First-principles data

[r²SCAN and HSE06] Gd3ScO6 in Cmc21, no. 36 (remark: signs depend on the cell's orientation): piezoelectric stress coefficient (e15) = 0.07 C/m², piezoelectric stress coefficient (e24) = 0.43 C/m², piezoelectric stress coefficient (e31) = -0.25 C/m², piezoelectric stress coefficient (e32) = 0.41 C/m², piezoelectric stress coefficient (e33) = 0.07 C/m²
[DFT (r2SCAN)] ZnGaON in Pmc21, at 600 K: frequency below which heat is carried in 100 nm grains (50%) = 103 cm-1, frequency below which heat is carried in 100 nm grains (90%) = 225 cm-1
[r²SCAN+U] Mn3SnO8 in P63mc, no. 186, T/K = 300: frequency below which heat is carried in 100 nm grains (50%) = 104 cm-1, frequency below which heat is carried in 100 nm grains (90%) = 274 cm-1
[r²SCAN+rVV10] Tl2GeO3 in Cmc21, no. 36: rms displacement at 298 K (Tl, a) = 0.121 Å, rms displacement at 298 K (Tl, b) = 0.143 Å, rms displacement at 298 K (Tl, c) = 0.138 Å, rms displacement at 298 K (Ge, a) = 0.109 Å, rms displacement at 298 K (Ge, b) = 0.099 Å, rms displacement at 298 K (Ge, c) = 0.086 Å
[HSE06+SOC] Sr2Ti6O11N2 in Cm, no. 8, holes (remark: The holes are so heavy that they may hop rather than move in bands, which the calculation assumes): Seebeck coefficient at 600 K (doping 1e+18 per cm³) = 748 μV/K, Seebeck coefficient at 600 K (doping 1e+19 per cm³) = 549 μV/K, Seebeck coefficient at 600 K (doping 1e+20 per cm³) = 351 μV/K, Seebeck coefficient at 600 K (doping 1e+21 per cm³) = 149 μV/K
[hybrid DFT (HSE06)] C12H6Li2O4 in P21/c, no. 14: electronic permittivity = 3.09, refractive index = 1.76, birefringence = 0.435, reflectance below the gap = 0.076, electronic polarisability = 21.9 Å³ per formula unit
[HSE06+SOC] scheelite-type LuVO4 in I41/a, no. 88, holes: highest power factor over relaxation time (300 K) = 22 ×10¹⁰ W/(m K² s), highest power factor over relaxation time (600 K) = 39 ×10¹⁰ W/(m K² s), highest power factor over relaxation time (900 K) = 43 ×10¹⁰ W/(m K² s)
[r²SCAN+rVV10 and r²SCAN] K2AgAs in Cmcm, no. 63: mean longitudinal polar phonon = 18 meV
[DFT (r2SCAN)] MgTe2O5 in Pbcn, no. 60: strongest infrared line = 404 cm-1, strongest infrared line's intensity = 985 km/mol, total infrared intensity = 6608 km/mol, highest polar longitudinal frequency = 805 cm-1
[DFT (r2SCAN)] NaEr(PO4)F in C2/m, no. 12: percent change of axes for 1 percent of volume (a) = 0.34, percent change of axes for 1 percent of volume (b) = 0.31, percent change of axes for 1 percent of volume (c) = 0.35
[r²SCAN+rVV10] GeAsTe in Pnna, no. 52, T/K = 600: cubic forces at classical thermal displacements percent of harmonic = 23, four phonon percent of heat carrying phonons scattering = 18, tunnelling percent of conductivity = 10
[r²SCAN+rVV10] Tl2MnHf2Se6 in C2/m, no. 12: rms displacement along one axis at 298 K (Tl) = 0.157 Å, rms displacement along one axis at 298 K (Mn) = 0.129 Å, rms displacement along one axis at 298 K (Hf) = 0.103 Å, rms displacement along one axis at 298 K (Se) = 0.102 Å
[DFT (r2SCAN)] Sn3Ge in P-4m2: mean phonon frequency = 134 cm-1, Debye temperature of the mean phonon frequency = 258 K, widest phonon gap = 0 cm-1, zero point energy = 25.0 meV/atom, isochoric specific heat at 298 K = 0.223 J/(g K)
[r²SCAN+rVV10] Ga2AlAsTe3 in Cm, no. 8, T/K = 600: median free path (heat carriers) = 18 nm, median speed (heat carriers) = 1.7 km/s, median lifetime (heat carriers) = 11 ps
[HSE06+SOC] Ba2Ca2BiPO in I4mm, no. 107, holes: highest power factor over relaxation time (300 K) = 4.8 ×10¹⁰ W/(m K² s), highest power factor over relaxation time (600 K) = 10 ×10¹⁰ W/(m K² s), highest power factor over relaxation time (900 K) = 14 ×10¹⁰ W/(m K² s)
[HSE06+SOC] Ruddlesden-Popper Sr2TiO4, negative charge carriers (e⁻): highest power factor over relaxation time (300 K) = 9.3 ×10¹⁰ W/(m K² s), highest power factor over relaxation time (600 K) = 18 ×10¹⁰ W/(m K² s), highest power factor over relaxation time (900 K) = 26 ×10¹⁰ W/(m K² s)
[DFT (r2SCAN)] BaRhSbO6 in P312, no. 149, T/K = 600: median free path (heat carriers) = 8.4 nm, median speed (heat carriers) = 2.5 km/s, median lifetime (heat carriers) = 4.1 ps
[r²SCAN+U] CaMg14CoO16 in P4/mmm: highest phonon frequency = 730 cm-1, highest longitudinal phonon frequency at gamma = 716 cm-1, mean phonon frequency = 381 cm-1, Debye temperature of the mean phonon frequency = 730 K, widest phonon gap = 16 cm-1, zero point energy = 70.8 meV/atom
[HSE06+SOC] BaPdO3 in P63mc, no. 186, negative charge carriers (e⁻): Seebeck coefficient at 600 K (doping 1e+18 per cm³) = -784 μV/K, Seebeck coefficient at 600 K (doping 1e+19 per cm³) = -586 μV/K, Seebeck coefficient at 600 K (doping 1e+20 per cm³) = -388 μV/K, Seebeck coefficient at 600 K (doping 1e+21 per cm³) = -195 μV/K
[r²SCAN+SOC] ZnBeTe2 in Pmn21, holes: highest power factor over relaxation time (with a coefficient of at least 100 microvolt per K, 300 K) = 2.8 ×10¹⁰ W/(m K² s), highest power factor over relaxation time (with a coefficient of at least 100 microvolt per K, 600 K) = 12 ×10¹⁰ W/(m K² s)
[HSE06+SOC] SrRh2Ga2 in Fddd, no. 70: undoped carriers of each sign (300 K) = 3.2e+18 per cm³, undoped carriers of each sign (600 K) = 2.4e+19 per cm³, undoped carriers of each sign (900 K) = 9.3e+19 per cm³
[HSE06+SOC] MgNb4O10 in P1, no. 1, holes: Seebeck coefficient at 600 K (doping 1e+18 per cm³) = 760 μV/K, Seebeck coefficient at 600 K (doping 1e+19 per cm³) = 561 μV/K, Seebeck coefficient at 600 K (doping 1e+20 per cm³) = 363 μV/K, Seebeck coefficient at 600 K (doping 1e+21 per cm³) = 167 μV/K
[r²SCAN+SOC] CsLiMoO4 in F-43m, no. 216, negative charge carriers (e⁻): Seebeck coefficient at 900 K (doping 1e+18 per cm³) = -827 μV/K, Seebeck coefficient at 900 K (doping 1e+19 per cm³) = -629 μV/K, Seebeck coefficient at 900 K (doping 1e+20 per cm³) = -430 μV/K, Seebeck coefficient at 900 K (doping 1e+21 per cm³) = -232 μV/K
[r²SCAN+U] AlWO4 in C2/m, no. 12: percent change of axes for 1 percent of volume (a) = 0.37, percent change of axes for 1 percent of volume (b) = 0.27, percent change of axes for 1 percent of volume (c) = 0.36